Computed values

Crystal, Symmetry, Method, net magnetization [μB/atom]
CuAuTa2Se5, #6, r²SCAN+rVV10, 0.00